HfZrO₄ (Pc, no. 7), defect pair of a hafnium vacancy and an oxygen vacancy, polar orthorhombic phase, Hf and Zr in alternate (001) planes, charge -1, spin 1/2, on the O site with 2 Hf and 1 Zr at a mean 2.11 Å, about C1 symmetry, nucleus: Zr with 7 O at 2.04 to 2.29 Å, 2.1 Å from the atom with the most spin / HSE06 (remark: this charge is never the stable one; the isotropic part is numerically unsure by about 3 MHz; the isotropic part lacks core polarization) / ⁹¹Zr hyperfine interaction tensor eigenvalue closest to zero 12.6 MHz / zirconium-91 principal hyperfine coupling (intermediate in magnitude) 13.6 MHz / zirconium-91 principal hyperfine coupling (largest in magnitude) 14.2 MHz
monoclinic ZrO2 (P21/c), F on O's site next to a vacancy of O, charge 0, spin 1/2, on the O site with 4 Zr at a mean 2.21 Å and the O site with 3 Zr at a mean 2.09 Å, about C1 symmetry, nucleus: Zr with 6 O at 2.09 to 2.26 Å, 3.34 Å from the atom with the most spin / HSE06 (remark: hardly checked against measurements for such a metal; much of the isotropic part may be the PAW potential's error; the isotropic part is numerically unsure by about 3 MHz; the orbital term is left out, and may be large; the isotropic part lacks core polarization) / ⁹¹Zr hyperfine interaction tensor eigenvalue closest to zero 10.6 MHz / zirconium-91 principal hyperfine coupling (intermediate in magnitude) 26.5 MHz / zirconium-91 principal hyperfine coupling (largest in magnitude) 32.7 MHz